| Formula | Symmetry | Functional | Result |
|---|---|---|---|
| monoclinic Ir$_2$Sb$_2$Sr | C2/m | r²SCAN | Ir–Sb nearest-neighbor distance 2.61 angstrom; Sr–Sb nearest-neighbor distance 3.31 angstrom |
| RbLiHgSe2 | I-4m2 | r2SCAN+rVV10 | Hg–Se nearest-neighbor distance 2.68 angstrom; Li–Se nearest-neighbor distance 2.68 angstrom; Rb–Se nearest-neighbor distance 3.62 angstrom |
| AuAsTe | Pca21 | r2SCAN+rVV10 | Au–As nearest-neighbor distance 2.50 angstrom; As–Te nearest-neighbor distance 2.61 angstrom |
| orthorhombic Ba$_3$Pt$_2$Zn$_2$ | Immm | r²SCAN | Pt–Zn nearest-neighbor distance 2.58 angstrom; Ba–Zn nearest-neighbor distance 3.31 angstrom |
| orthorhombic NiRhW | Imm2 | r²SCAN | W–Rh nearest-neighbor distance 2.62 angstrom; W–Ni nearest-neighbor distance 2.63 angstrom |
| tetragonal MgP$_2$Sc$_2$ | P4/mbm | r²SCAN | Sc–P nearest-neighbor distance 2.63 angstrom; Mg–P nearest-neighbor distance 2.67 angstrom |
| tetragonal PdSi$_2$Ti$_2$ | P4/mbm | r²SCAN | minimum Si–Si interatomic distance 2.32 angstrom; Pd–Si nearest-neighbor distance 2.44 angstrom; Ti–Si nearest-neighbor distance 2.58 angstrom |
| rhombohedral Ca$_2$CoSi | R3m | r2SCAN+rVV10 | Co–Si nearest-neighbor distance 2.28 angstrom; Ca–Co nearest-neighbor distance 3.02 angstrom; Ca–Si nearest-neighbor distance 3.02 angstrom |
| orthorhombic As$_2$PtSr | Cmcm | r²SCAN | Pt–As nearest-neighbor distance 2.51 angstrom; Sr–As nearest-neighbor distance 3.26 angstrom |
| rhombohedral K$_3$Pa$_3$PuSe$_8$ | R$\bar{3}$m | r2SCAN+rVV10 | Pa–Se nearest-neighbor distance 2.89 angstrom; Pu–Se nearest-neighbor distance 2.95 angstrom; K–Se nearest-neighbor distance 3.27 angstrom |
| Sr2La4As3N2 | I4/mmm | r2SCAN+rVV10 | La–N nearest-neighbor distance 2.46 angstrom; Sr–N nearest-neighbor distance 2.52 angstrom; Sr–As nearest-neighbor distance 3.17 angstrom; La–As nearest-neighbor distance 3.20 angstrom |
| tetragonal CFeNi$_2$Zn | P4/mmm | r²SCAN | Ni–C nearest-neighbor distance 1.88 angstrom; Fe–C nearest-neighbor distance 1.89 angstrom; Fe–Zn nearest-neighbor distance 2.65 angstrom |
| hexagonal AuK$_3$Na$_2$P$_2$ | P6$_3$/mmc | r2SCAN+rVV10 | Au–P nearest-neighbor distance 2.37 angstrom; K–Au nearest-neighbor distance 3.04 angstrom; Na–P nearest-neighbor distance 3.07 angstrom; K–P nearest-neighbor distance 3.26 angstrom |
| orthorhombic Ba$_3$CaZn$_3$ | Cmcm | r²SCAN | minimum Zn–Zn interatomic distance 3.06 angstrom; Ca–Zn nearest-neighbor distance 3.19 angstrom; Ba–Zn nearest-neighbor distance 3.34 angstrom |
| tetragonal Ge$_3$LaNi | I4mm | r²SCAN | Ni–Ge nearest-neighbor distance 2.35 angstrom; La–Ge nearest-neighbor distance 3.21 angstrom |
| trigonal BiCl$_6$TlZn | P$\bar{3}$1c | r2SCAN+rVV10 | Zn–Cl nearest-neighbor distance 2.47 angstrom; Bi–Cl nearest-neighbor distance 2.72 angstrom; Tl–Cl nearest-neighbor distance 3.15 angstrom |
| CoHf6Cl15 | Im-3m | r²SCAN | Co–Hf nearest-neighbor distance 2.41 angstrom; Hf–Cl nearest-neighbor distance 2.53 angstrom |
| orthorhombic AuGa$_3$Sr | Cmcm | r²SCAN | Au–Ga nearest-neighbor distance 2.57 angstrom; minimum Ga–Ga interatomic distance 2.63 angstrom; Sr–Ga nearest-neighbor distance 3.32 angstrom |
| rhombohedral AuMg$_4$Sn | R$\bar{3}$m | r²SCAN | Mg–Au nearest-neighbor distance 2.74 angstrom; Mg–Sn nearest-neighbor distance 2.89 angstrom |
| tetragonal ordered Hf$_{0.2}$Zr$_{0.8}$Fe | P4/mmm | r²SCAN | Hf–Fe nearest-neighbor distance 2.73 angstrom; Zr–Fe nearest-neighbor distance 2.75 angstrom |
| trigonal Au$_2$Ba$_3$P$_4$Zn$_2$ | P$\bar{3}$m1 | r²SCAN | Zn–P nearest-neighbor distance 2.46 angstrom; Au–P nearest-neighbor distance 2.50 angstrom; Ba–P nearest-neighbor distance 3.25 angstrom |
| CoNb3Te6 | P6322 | r²SCAN | Co–Te nearest-neighbor distance 2.70 angstrom; Nb–Te nearest-neighbor distance 2.80 angstrom |
| rhombohedral BaCuIrZn | R3m | r²SCAN | Ir–Zn nearest-neighbor distance 2.53 angstrom; Cu–Zn nearest-neighbor distance 2.55 angstrom; Ba–Cu nearest-neighbor distance 3.00 angstrom |
| triclinic Cl$_3$F$_4$Fe | P$\bar{1}$ | r2SCAN+U+rVV10 | Fe–F nearest-neighbor distance 1.86 angstrom; minimum Cl–Cl interatomic distance 1.98 angstrom |
| monoclinic Cl$_4$KLiMg | P2$_1$/m | r2SCAN+rVV10 | Mg–Cl nearest-neighbor distance 2.33 angstrom; Li–Cl nearest-neighbor distance 2.34 angstrom; K–Cl nearest-neighbor distance 3.07 angstrom |
| orthorhombic CoCuF$_6$Rb$_2$ | Cmmm | r2SCAN+U | Cu–F nearest-neighbor distance 1.90 angstrom; Co–F nearest-neighbor distance 2.00 angstrom; Rb–F nearest-neighbor distance 2.86 angstrom |
| rhombohedral BLa$_2$Rh$_6$Sn | R$\bar{3}$m | r²SCAN | Rh–B nearest-neighbor distance 2.06 angstrom; Rh–Sn nearest-neighbor distance 2.64 angstrom; La–Rh nearest-neighbor distance 3.00 angstrom |
| tetragonal F$_4$Rb$_2$V | I4/mmm | r2SCAN+U | V–F nearest-neighbor distance 2.09 angstrom; Rb–F nearest-neighbor distance 2.80 angstrom |
| Er2CuGe4O12 | P-1 | r2SCAN+U | Ge–O nearest-neighbor distance 1.73 angstrom; Cu–O nearest-neighbor distance 1.96 angstrom; Er–O nearest-neighbor distance 2.22 angstrom |
| orthorhombic Al$_3$BaPd$_2$ | Cmcm | r²SCAN | Pd–Al nearest-neighbor distance 2.54 angstrom; Ba–Al nearest-neighbor distance 3.43 angstrom |